## Si at the Σ3 (111)[1-10] symmetric tilt grain boundary in fcc Al, most stable site, one solute atom per 0.83 nm²
DFT-r2SCAN results
closest Si-Al separation at the solute atom: 2.81 Å
Voronoi volume V_V of solute Si: 15.8 Å³